Simulation summary

According to PBEsol, TiTaNi2AlSi3 (Pmm2) (remark: doubtful: the cell and its end members may not have kept one structure) has an energy relative to the composition-weighted average of TiTaNi$_2$Al$_4$ and TiTaNi$_2$Si$_4$ in their Pmm2 forms of -5.269 meV atom⁻¹.